Computed values

Formula	Space group	Case	Method	Remark	Result
freestanding HfO₂ membrane with (100) faces and 4 cation layers, derived from the centrosymmetric Pbcn polymorph	-	clean slab, indexed to a 4.9 × 5.7 × 5.2 Å bulk cell	r2SCAN on r2SCAN+rVV10 geometries	not checked against measurements; it may have no barrier to the lower form; only metastable	surface energy (mean of both faces) 2.11 J/m2; energy relative to the bulk monoclinic (P21/c) phase 1072.2 meV per cation; magnitude of the difference between its faces' vacuum levels 0.00 eV
a-In–Ga–Zn–O with cation ratio In:Ga:Zn = 2:1:3	-	O atom (bonded to 4 In; 2.72 Å from the defect) at interstitial H (charge -1; as a hydroxyl; nearest metals Zn at 2.2 Å, In at 2.4 Å, In at 2.6 Å, Zn at 2.7 Å and Zn at 2.8 Å)	HSE06 on r2SCAN geometries	such values missed their lab check; a learned potential made the glass; it may ionize in a larger cell; metals trap two of the electrons, and in HSE06 such forms are almost never as stable as charge +1	quadrupole coupling C_Q of ¹⁷O -1.16 MHz
lone Al adatom on an octahedrally coordinated (1T) PtSe₂ monolayer	-	-	rev-vdW-DF2	the same calculation in r2SCAN+rVV10 missed its lab check on metal adatoms	adsorption energy from the free atom (negative if bound) -2.038 eV
F⁻-induced Ge–Sn bond scission in the GeSn model cluster GeH₂(OH)-SnH₃ in water	-	3 additional explicit water molecules, 1 M etchant, direct pathway without adduct formation	ωB97M-V/C-PCM//B3LYP-D4	this method missed its lab check; the change with temperature is unreliable	log10 of the Eyring rate per bond in s⁻¹ (80 °C, 1 mol/L of etchant) -3.7
initially clean rutile GeO₂(110) with 1.9 O atoms per nm² each replaced by 2 Br atoms	-	in-plane supercell area: 1.07 nm2	HSE06//r2SCAN+rVV10	sensitive to the slab's thickness	highest occupied level of the slab's upper half (relative to vacuum) -7.91 eV; lowest unoccupied level of the slab's upper half (relative to vacuum) -4.77 eV
clean InN(0001)-(2×2) with In adatoms	-	reaction NH2N(CH3)2(g) → NH2* + N(CH3)2* (dissociative adsorption; NH2 goes to the In rest atom and N(CH3)2 to the In adatom) at an adatom and the nearest rest atom (bare In and bare In), 1.30 nm² simulation cell	r2SCAN+rVV10	its electronic state is in doubt	N-In distance at the transition state (a bond that the reaction forms, shorter of two) 2.24 Å; N-In distance at the transition state (a bond that the reaction forms, longer of two) 2.27 Å; N-N distance at the transition state (a bond that the reaction breaks) 1.90 Å; lower bound on the transition state's imaginary frequency 717 cm-1
single tantalum adatom on copper (100) subjected to 3% in-plane biaxial compression	-	-	r2SCAN+rVV10	functionals disagree on its spin	distance to the nearest Cu atom (at the easiest hop's saddle) 2.35 Å; height above the clean surface's outermost atom (at the easiest hop's saddle) 1.76 Å; Bader charge (at the easiest hop's saddle) 0.62 e; magnitude of its Hirshfeld spin moment (at the easiest hop's saddle) 1.96 μB
the reaction HI* → H* + I* on Al-terminated D023-ZrAl3(110)	-	-	harmonic transition-state theory on r2SCAN+rVV10//rev-vdW-DF2	the same calculation in rev-vdW-DF2 missed its lab check on barriers	log10 of the forward rate constant in s⁻¹ (200 °C) 12.2; log10 of the forward rate constant in s⁻¹ (300 °C) 12.2; log10 of the forward rate constant in s⁻¹ (400 °C) 12.2; log10 of the backward rate constant in s⁻¹ (300 °C, per site at unit coverages) -4.7; log10 of the reaction probability per collision from the gas (300 °C) -0.1
anatase TiO₂	-	Ni substitutional on Ti (NiTi), charge +1, spin 1/2, about Cs symmetry, nucleus: Ti with 6 O at 1.93 to 1.98 Å, 5.55 Å from the atom with the most spin	DD-PBE0 on HSE06 geometries	not checked against measurements; a lower, rearranged state exists	quadrupole coupling eQVzz/h of ⁴⁷Ti 8.25 MHz
Al-site Zr near the a-ZrO₂/a-Al₂O₃ interface	-	1.0 Å into the amorphous Al2O3 from interface 1, at a site bonded to 5 O, Fermi level at the VBM of amorphous ZrO2, against hcp Zr and fcc Al	HSE06	one site in one model; a hybrid's energy for a metal is a doubtful reference; not checked against measurements	formation energy (charge +1) -4.32 eV; formation energy (charge 0) 0.49 eV
aluminum nitride (AlN)	-	Ti-S pair (TiAl–SN), energetically preferred configuration in each charge state	HSE06	not checked against measurements	relaxation volume (charge +1, Fermi level at the valence band top) 15.8 Å³; relaxation volume (charge +1, Fermi level at the conduction band bottom) 22.8 Å³; slope of the formation energy with tensile biaxial strain in the (001) plane (charge +1, Fermi level at the valence band top) -286 meV/%; slope of the formation energy with tensile strain under uniaxial stress along [100] (charge +1, Fermi level at the valence band top, minimum over orientations) -107 meV/%; slope of the formation energy with tensile strain under uniaxial stress along [100] (charge +1, Fermi level at the valence band top, maximum over orientations) -91 meV/%
gaseous GaBr2	-	name: gallium dibromide	binary-encounter-Bethe (BEB) theory on G0W0 levels//ωB97X-D3(BJ)	this method missed its lab check	peak total electron-impact ionization cross section 11.7 Å²
non-crystalline SiOCN with 11 atom % H (represented by Si₄₀O₄₀N₁₈C₁₀H₁₄)	-	reaction Si-O + CH3OH → Si-OCH3 + H-O of one molecule with one Si-O bond, scission of a representative 1.62 Å bond, with 2 O and 2 N around the attacked silicon and 2 Si subtending 130° at the leaving oxygen	r2SCAN+rVV10	not checked against measurements; the glass is a bond-switching model	energy of the molecule beside the bond before it reacts (relative to the free gas and the empty glass) -0.24 eV
monoclinic ZrO₂	P2₁/c, No. 14	Hf-Cl pair (HfZr–ClO), defect charge +1, O site with CN = 3, host d(O–Zr) = 2.05–2.16 Å	r2SCAN	such values missed their lab check	initial-state O 1s binding-energy shift from the perfect crystal (one atom 3.4 Å from the defect's centre, the lower in value of 2 sorts there) 0.11 eV; initial-state O 1s binding-energy shift from the perfect crystal (one atom 3.4 Å from the defect's centre, the higher in value of 2 sorts there) 0.21 eV; initial-state O 1s binding-energy shift from the perfect crystal (one atom 3.5 Å from the defect's centre) 0.17 eV; initial-state O 1s binding-energy shift from the perfect crystal (one atom 3.8 Å from the defect's centre, the lower in value of 2 sorts there) 0.10 eV; initial-state O 1s binding-energy shift from the perfect crystal (one atom 3.8 Å from the defect's centre, the higher in value of 2 sorts there) 0.21 eV; initial-state O 1s binding-energy shift from the perfect crystal (one atom 4.9 Å from the defect's centre) 0.32 eV
V_O–H complex near the interface of Al₂O₃ with As-terminated In₀.₅Ga₀.₅As(001)	-	5.2 Å into amorphous Al₂O₃ from interface 1, the upper As-terminated In₀.₅Ga₀.₅As(001) face against Al₂O₃	r2SCAN	one site in one model; a lower structure may be missing; not checked against measurements	binding energy (positive if bound) relative to interstitial H 5.0 Å into the amorphous Al2O3 (Fermi level at the VBM of In0.5Ga0.5As) 0.75 eV; binding energy (positive if bound) relative to interstitial H 5.0 Å into the amorphous Al2O3 (Fermi level at mid-gap of In0.5Ga0.5As) 0.75 eV; binding energy (positive if bound) relative to interstitial H 5.0 Å into the amorphous Al2O3 (Fermi level at the CBM of In0.5Ga0.5As) 0.75 eV
substitutional beryllium on an palladium site in a-Pd₈₀Si₂₀	-	mean value over the sites sampled	PBEsol on r2SCAN geometries	not checked against measurements; a learned potential made the glass	substitution energy (against bulk Be and bulk Pd) 0.05 eV
CdF2(111)	-	reaction Cd(HCOO)* + F* → Cd vacancy + CdF(HCOO)(g) at a top Cd atom (originally bonded to 7 F), 1.50 nm² cell	ωB97M-V//r2SCAN+rVV10	not checked against measurements; a state may be metastable	desorption energy of the etch product 4.62 eV
gas-phase protolysis SiH(N(CH3)2)3 + CH3OH → Si(N(CH3)2)3(OCH3) + H2	-	-	PBE0-D3(BJ)//ωB97X-D3(BJ)	-	reaction enthalpy at 298 K -104.3 kJ/mol
solid LiMg(hmds)3	-	molecular solid, P1̄, 2 f.u. per primitive cell	rev-vdW-DF2	-	density 1.089 g/cm³
SiO₂ (amorphous) with 2.1 × 10¹⁴ OSiMe3/cm² and 2.1 × 10¹⁴ OH/cm²	-	etch step (*O)3Si(OH) + HF(g) + HF(g) → (*O)3SiF + HF(g) + H2O(g) (HF replacing OH, with a second HF as the proton's relay), Si center with Si-O distances of 1.60, 1.61, 1.62 and 1.65 Å before reaction, 1.62 Å bond cleaved, 1.45 nm² simulation cell	r2SCAN+rVV10	not checked against measurements; one patch of a glass that a learned potential made; one site of one small amorphous model	co-adsorption energy of both molecules before reaction (negative if bound) -1.18 eV; reaction energy (from the separated reactants to the separated products) -0.15 eV; reaction energy (from the separated reactants to the adsorbed products, before desorption) -1.26 eV; desorption energy of both gaseous products 1.11 eV
C_1 on Os(0001)	-	-	transition-state theory on RPBE with r2SCAN+rVV10's prefactor	the same calculation in r2SCAN+rVV10 missed its lab check on barriers	rate per path of hopping in the easiest direction (25 °C) 0.071 s⁻¹; rate per path of hopping in the easiest direction (100 °C) 51 s⁻¹; rate per path of hopping in the easiest direction (250 °C) 92000 s⁻¹; rate per path of hopping in the easiest direction (400 °C) 5.9e+06 s⁻¹
polar orthorhombic (Pca21) HfO2 with La on 6.25% of the cation sites and compensating vacancies on 1.56% of the O sites	-	(001) film at -1% biaxial strain, one quasi-random Hf30La2O63 cell, uniform polarization reversal with the polar and spacer layers swapping roles	r2SCAN	not checked against measurements	switching barrier 76.6 meV per formula unit; energy of the reversed state relative to the start, with the dopants left in place 35.3 meV per formula unit; spontaneous polarization (half the charge switched along c) 49.8 μC/cm²
Ga-Zn-O in the amorphous phase (Ga:Zn at. ratio 2:1)	-	Ga atom (bonded to 4 O; 3.08 Å from the defect) at interstitial H (charge -1; as H on metal; nearest metals Ga at 1.7 Å, Zn at 1.8 Å, Ga at 2.2 Å, Zn at 3.0 Å and Ga at 3.1 Å)	r2SCAN	not checked against measurements; a learned potential made the glass; usually not the lowest form at this charge; without the cell's charged background, about 0.2 eV higher per unit of positive charge; with the core hole its sign may differ	initial-state Ga 1s binding-energy shift (relative to its element's mean in the defect-free film) -0.04 eV; initial-state Ga 1s binding-energy shift (relative to the same atom without the defect) -0.15 eV
V2N	P-31m	Pd migration by the interstitial mechanism	optB86b-vdW on r2SCAN geometries	not checked against measurements	migration barrier (within the (001) plane) 1.71 eV; migration barrier (in all three dimensions) 3.02 eV; solution energy at the highest saddle (against bulk Pd) 6.68 eV